DFT results

compound & symmetry & case & functional & remark & E$_{surf}$ [J/m^2] \\
\hline
Al$_{4}$TiW & Amm2, No. 38 & (010) facet, 7.7 Å thick film & PET-OMat-S (machine-learned potential) & - & 1.66 \\
ilmenite magnesium titanate & - & (0001) facet, 13.9 Å thick film & GGA-PBE & doubtful: it includes the strain energy of another functional's geometry & 1.06 \\
anti-NiAs-type rhodium monoboride & - & (10$\bar{1}$0) facet, 11.6 Å thick film & PBE+rVV10L & doubtful: it includes the strain energy of another functional's geometry & 2.76 \\
IrLaSi$_{3}$ & I4mm, No. 107 & (100) facet, 8.5 Å thick film & r2SCAN+rVV10 & doubtful: it includes the strain energy of another functional's geometry & 1.51 \\
CsH$_{2}$Rb & R$\bar{3}$m, No. 166 & (11$\bar{2}$0) facet, 8.8 Å thick film & PW91 & doubtful: it includes the strain energy of another functional's geometry & 0.20 \\
Pb$_{5}$S$_{4}$Se & I4/mmm, No. 139 & (100) facet, 6.3 Å thick film & PET-OMAD-S (machine-learned potential) & - & 0.64 \\
C$_{3}$Si$_{2}$Sn & Imm2, No. 44 & (100) facet, 6.5 Å thick film & GGA-PBE & - & 2.26 \\
NiPtW & Imm2, No. 44 & (010) facet, 9.4 Å thick film & GGA-PBEsol & - & 3.34 \\
KF (potassium fluoride) & Fm$\bar{3}$m, No. 225 & (110) facet, 11.3 Å thick film & PBE+D3(BJ) & doubtful: it includes the strain energy of another functional's geometry & 0.57 \\
C$_{4}$GeSi$_{3}$Sn$_{2}$ & P3m1, No. 156 & (11$\bar{2}$0) facet, 5.2 Å thick film & r²SCAN & doubtful: it includes the strain energy of another functional's geometry & 1.32 \\
B2 AuZn & Pm$\bar{3}$m, No. 221 & (110) facet, 6.7 Å thick film & WC & doubtful: it includes the strain energy of another functional's geometry & 1.20 \\
MoNiSi & F-43m & (110) surface, 4.0 Å film & GGA-PBE & - & 1.71 \\
Al$_{3}$Pt$_{2}$ & P$\bar{3}$m1, No. 164 & (10$\bar{1}$0) facet, 11.0 Å thick film & PET-OMat-S (machine-learned potential) & - & 1.78 \\
LaTaO$_{4}$ (lanthanum tantalate) & I$\bar{4}$m2, No. 119 & (100) facet, 6.0 Å thick film & r²SCAN & - & 0.74 \\
FeB-type TiSi & Pnma & (100) surface, 9.7 Å film & WC & doubtful: it includes the strain energy of another functional's geometry & 2.67 \\
InGaPAs & R3m & (11-20) surface, 6.2 Å film & GGA-PBEsol & doubtful: it includes the strain energy of another functional's geometry & 0.74 \\
InGa & Pm-3m & (110) surface, 12.5 Å film & r²SCAN & - & 0.40 \\
WC-type molybdenum phosphide & - & (11$\bar{2}$0) facet, 9.6 Å thick film & WC & doubtful: it includes the strain energy of another functional's geometry & 2.68 \\
Al$_{2}$CS & R3m, No. 160 & (11$\bar{2}$0) facet, 6.9 Å thick film & DFT-LDA & doubtful: it includes the strain energy of another functional's geometry & 1.45 \\
PdPtSi$_{2}$Ti$_{2}$ & Pmn2$_{1}$, No. 31 & (100) facet, 5.7 Å thick film & PET-OMat-S (machine-learned potential) & - & 2.08 \\
NbAs2 & C2/m & (100) surface, 16.3 Å film & SevenNet-l3i5 (machine-learned potential) & - & 1.30 \\
InGa4Sb5 & R3m & (11-20) surface, 4.5 Å film & SevenNet-l3i5 (machine-learned potential) & - & 0.33 \\
NNbTa & P3m1, No. 156 & (11$\bar{2}$0) facet, 4.6 Å thick film & AM05 & doubtful: it includes the strain energy of another functional's geometry & 3.03 \\
β-silver telluride & P2$_{1}$/c, No. 14 & (001) facet, 11.4 Å thick film & PBE+D4 & doubtful: it includes the strain energy of another functional's geometry & 0.77 \\
SrZrO$_{3}$ (strontium zirconate) & Pnma, No. 62 & (100) facet, 11.6 Å thick film & GGA-PBE & doubtful: it includes the strain energy of another functional's geometry & 1.09 \\
B2 CoAl & Pm-3m & (110) surface, 12.1 Å film & PET-MAD-S 1.6 (machine-learned potential) & - & 2.41 \\
C$_{2}$HfZr & P4/mmm, No. 123 & (110) facet, 7.0 Å thick film & PET-OMAD-S (machine-learned potential) & - & 1.87 \\
BiSbSe$_{3}$ & Pnma, No. 62 & (100) facet, 5.8 Å thick film & PET-OMat-S (machine-learned potential) & - & 0.02 \\
sinoite (disilicon dinitride oxide) & - & (110) facet, 14.2 Å thick film & RPBE & doubtful: it includes the strain energy of another functional's geometry & 1.77 \\
ilmenite-type magnesium metagermanate & R$\bar{3}$, No. 148 & (11$\bar{2}$0) facet, 4.9 Å thick film & DFT-LDA & - & 1.61 \\
CrNbO$_{4}$ (chromium niobate) & I$\bar{4}$m2, No. 119 & (100) facet, 7.7 Å thick film & r²SCAN & - & 0.87 \\
LiMg2 & P-3m1 & (10-10) surface, 8.2 Å film & GGA-PBEsol & - & 0.65 \\